Simulation summary

Task: estimate the result of a mean-field microkinetic model on optB88-vdW//rev-vdW-DF2 (worse than guessing on published processes) for thermal ALD of Co on Co(0001) from Co(Me-amd)2, then SiH(CH3)3 (doses: 10 Pa for 2 s then 100 Pa for 10 s, with 5 s purges, Me-amd: N,N'-dimethylacetamidinate) (remark: this model missed its lab check; the model has no sink for the precursor's carbon, so any that stays limits growth; saturation is unsure, as dense layers rebuild the surface; no growth of Co, with solid C favoured; that may be false, as this functional puts deposition too far uphill).
Answer: net GPC (Co, 100 °C) 0.00 atoms/nm², net GPC (Co, 200 °C) 0.00 atoms/nm², net GPC (Co, 300 °C) 0.00 atoms/nm² and net GPC (Co, 400 °C) 0.00 atoms/nm²

Task: estimate the result of a mean-field microkinetic model on r²SCAN+rVV10//rev-vdW-DF2 (worse than guessing on published processes) for the thermal ALD process Co(iPr-amd)2 → SiH₂Cl₂ for CoSi on CoSi(100) with mixed Co/Si termination (doses: 10 Pa for 2 s then 100 Pa for 10 s, with 5 s purges, iPr-amd: N,N'-diisopropylacetamidinate) (remark: this model missed its lab check; growth from the precursor alone may be false; the precursor already loosens a ligand as it lands; the model has no sink for the precursor's carbon, so any that stays limits growth; some by-products' volatility is assumed; the precursor may be bound too weakly, as this method favours another spin; the slab's lower magnetic state isn't used; no growth of CoSi, with solid C favoured; that may be false, as this functional puts deposition too far uphill).
Answer: net GPC (Co, 300 °C) 0.00 atoms/nm², net GPC (Si, 300 °C) 0.0088 atoms/nm², net GPC (Co, 400 °C) 0.046 atoms/nm² and net GPC (Si, 400 °C) 0.093 atoms/nm²

Task: estimate the result of a mean-field microkinetic model on rev-vdW-DF2 (worse than guessing on published processes) for thermal ALD of CoSi2 on Co/Si-terminated CoSi2(110) from Co(acac)2, then SiH2I2 (doses: 10 Pa for 2 s then 100 Pa for 10 s, with 5 s purges, acac: acetylacetonate) (remark: this model missed its lab check; the model has no sink for the precursor's carbon, so any that stays limits growth; no growth of CoSi2, with solid C favoured; that may be false, as this functional puts deposition too far uphill; not yet steady).
Answer: net GPC (Co, 100 °C) 0.0057 atoms/nm² and net GPC (Si, 100 °C) 0.011 atoms/nm²